DFT results

When a neutral Y-on-Nb antisite defect (Y_Nb) (site 1 of 2) in monoclinic LaYNb2O8 (C2) (simulation box of 24 atoms) is calculated with PBE, the total spin magnetic moment of the cell is 2 μB and the highest spin moment of any atom is 0.401 μB. We ran HSE06 on the (100) surface of orthorhombic Zn2SeS (Pmn21) (7.8 Å slab) and found that its calculated smallest direct gap is 3.597 eV.